First-principles data

OH-terminated amorphous InGaZnO4 (6.9 OH/nm²), reaction O-TaCl4* + H2O → O-TaCl3(OH)* + HCl (co-reactant's ligand exchange; following O-H* + TaCl5 → O-TaCl4* + HCl; the grafted Ta is bonded to one O and one OH of the surface), A = 1.16 nm² per surface cell / HSE06-D3(BJ)//r2SCAN+rVV10 (remark: r2SCAN+rVV10 missed its lab check on barriers; a higher saddle may lie on the way; one patch of a glass that a learned potential made; other bonds change too) / surface reaction barrier from the adsorbed reactant, E_act: 1.24 eV / overall energy barrier including desorption (largest rise from any state to a later one): 1.27 eV
atomic Cl adsorbed on α-cristobalite SiO2(101) with 4.9 OCH3 per nm², θ = 0.61 nm⁻² / r2SCAN+rVV10 (remark: at best metastable, as a reacted form is lower in r2SCAN+rVV10) / total Bader charge summed over the adsorbate atoms, net of nuclear charge: -0.40 e / adsorption-induced vacuum level shift: 0.41 eV / adsorbate spin magnetic moment from Hirshfeld partitioning (absolute value): 0.37 μ_B
gas-phase reaction InH2Cl → InH + HCl / PBE0-D3(BJ) / size of the imaginary frequency along the reaction coordinate at the transition state: 973 cm^-1 / In···H separation in the TS structure for the bond undergoing scission: 1.782 Å / In···Cl separation in the TS structure for the bond undergoing scission: 2.733 Å / interatomic distance between chlorine and hydrogen in the transition state, for the bond that forms: 1.734 Å
GaN/SiO2 heterostructure formed on the polar surfaces of GaN, Ga atom (bonded to 4 N at 1.88 to 2.29 Å; 2.0 Å from the defect's centre; 5.8 Å into the GaN from the interface at the N face (000-1) of GaN) at interstitial H (charge +1; 4.7 Å into the GaN from the interface at the Ga face (0001) of GaN) in a stack / r2SCAN ΔSCF on HSE06 geometries (remark: atoms' shifts narrowly missed their lab check; one small model of the interface) / Ga 2p binding energy minus its average over interior sites of the GaN without the defect: 1.06 eV
tetragonal ReGa3 [P42/mnm, No. 136], crystal structure from r2SCAN / DFT (PBEsol) / a-axis ρ₀λ figure of merit in the constant-mean-free-path approximation: 30.8 ×10⁻¹⁶ Ω m² / c-axis ρ₀λ figure of merit in the constant-mean-free-path approximation: 32.5 ×10⁻¹⁶ Ω m² / constant-mean-free-path ρλ (harmonic mean over the three principal axes): 31.3 ×10⁻¹⁶ Ω m²
sphalerite-structure AlN:Cr (25 at.% of cations), σ = 0, single SQS configuration, Al36Cr12N48 / r2SCAN+rVV10 (remark: not checked against measurements; a structure has almost no gap, so the k-mesh may be too coarse; an electronic state is unsure) / ΔE vs. wurtzite (B4): 17.2 meV per formula unit
(3OH + H2O)/GaN(0001) with one adsorbate on each top-layer Ga, Cl atom (in ClMoO2; bonded to Mo; accepting an H bond from O) of the adsorbed product of the step O-H* + MoO2Cl2 → O-MoO2Cl* + HCl, θ = 0.95 nm⁻² / HSE06 ΔSCF on r2SCAN+rVV10 geometries (remark: its lab check passed, but had no case like this; the slab has an unscreened polarization field; the surface is metastable, as it has a lower form; the slab's own field lowers the top's lines by roughly 0.2 eV against the substrate's; the product may have lower forms) / Cl 2p3/2 XPS peak position on a binding-energy scale zeroed at the adsorbate-free surface's vacuum level and calibrated with one measured line: 203.08 eV
surface reaction Al(CH3)2Cl* + TiBr4* → Al(CH3)2BrCl* + TiBr3* on the Al-terminated γ-TiAl(110) surface / harmonic transition-state theory on rev-vdW-DF2 (remark: this method missed its lab check on barriers; the program warned about an electronic state; close to its periodic image, so may depend on the cell's size; only an estimate, as no saddle converged; further bonds break past the saddle) / lg(kf/s⁻¹) at 200 °C, site-normalised, unit coverages: 1.0 / lg(kf/s⁻¹) at 300 °C, site-normalised, unit coverages: 2.9 / lg(kf/s⁻¹) at 400 °C, site-normalised, unit coverages: 4.2 / log10 of the reverse reaction rate per site in s⁻¹ at unit coverages and 300 °C: 4.8
gaseous RuClBr3, name: tribromochlororuthenium / ωB97M-V without VV10//ωB97X-D3(BJ) (remark: not checked against measurements) / rotationally averaged electronic polarisability in the static limit: 19.3 Å^3
gaseous AsOCl2, name: dichlorooxoarsenic / ωB97M-V without VV10//ωB97X-D3(BJ) (remark: not checked against measurements) / rotationally averaged electronic polarisability in the static limit: 9.83 Å^3
tetragonal ZrO2:Ce (P42/nmc, Ce at 6.25% of cations), lattice-matched to the polar phase's (001) plane under -1% biaxial strain, own minimum-energy orientation, cation disorder from a single Zr30Ce2O64 SQS / r2SCAN+rVV10 / cell volume normalized per cation site: 33.76 Å^3 / mean of the two in-plane normal stresses (positive in tension): -2.6 GPa
gaseous BMe2(OMe), name: methoxydimethylborane / ωB97M-V//ωB97X-D3(BJ) / cation relaxation energy (E_relaxed − E_neutral geometry): -0.73 eV
HfSiO4 [I41/amd], Ga on Si's site / r2SCAN meta-GGA / no. of unpaired e⁻ (charge 0): 1 / no. of unpaired e⁻ (charge -1): 0.0 / no. of unpaired e⁻ (charge -3): 0.0
Sr-doped polar orthorhombic ZrO2 (Pca2₁) with Sr on 3.12% of cation sites and charge-compensating vacancies on 1.56% of O sites, lattice-matched to the polar phase's (111) plane under +2% biaxial strain, own minimum-energy orientation, cation disorder from a single Zr31SrO63 SQS / r2SCAN+rVV10 (remark: not checked against measurements) / total energy difference with respect to the Pca2_1 ferroelectric film: 0.0 meV per formula unit
amorphous Si3N4 with surface densities of 4.3 NH2 and 4.3 NH per nm², phenol adsorbed, A = 1.16 nm² per cell / r2SCAN+rVV10 (remark: not checked against measurements; one patch of a glass that a learned potential made; the slab has a lower form) / molecular ΔE_ads (negative for binding): -1.11 eV
the gas-phase reaction TiCp(OiPr)3 → TiCp(OH)(OiPr)2 + propene / PBE0-D3(BJ) / size of the imaginary frequency along the reaction coordinate at the transition state: 1492 cm^-1 / C···H separation in the TS structure for the bond undergoing scission: 1.267 Å / O···C separation in the TS structure for the bond undergoing scission: 2.146 Å / interatomic distance between oxygen and hydrogen in the transition state, for the bond that forms: 1.412 Å